Calculated properties

formula & symmetry & method & density of states within about 0.2 eV of the Fermi level [states/eV per atom] & mean Fermi velocity [10⁵ m/s] \\
\hline
CoRuSi2 & P4/mmm, tetragonal & PBEsol & 0.458 & 3.876 \\